Formula & Case & Functional & Remark & Result \\
\hline
CuAu-type GaInAs$_2$ & Ta$_\text{Ga}$, atomically ordered alloy, global-minimum geometry for each charge state q & HSE06 & not checked against measurements & algebraically smallest eigenvalue of P$_{ij}$, the elastic dipole tensor, in the +2 charge state with E$_F$ at the valence-band edge (positive if the crystal expands) 0.6 eV; intermediate principal double-force moment of the defect (elastic dipole, positive = expansive), charge +2, Fermi level at the top of the valence band 6.6 eV; P$_1$ in the +2 charge state for E$_F$ = E$_v$ (elastic dipole principal values ordered P$_1$ ≥ P$_2$ ≥ P$_3$, positive for dilatation of the crystal) 6.6 eV \\
alpha-alumina & C$_\text{O}$-F$_\text{O}$ complex, charge-state-specific ground-state geometry & r2SCAN & the supercell may bias an open shell's anisotropy; not checked against measurements & lowest eigenvalue of the elastic dipole tensor in charge state 0 (positive for lattice expansion) 7.9 eV; intermediate eigenvalue of the elastic dipole tensor in charge state 0 (positive for lattice expansion) 11.1 eV; largest principal value of the elastic dipole tensor in charge state 0 (positive for lattice expansion) 17.5 eV \\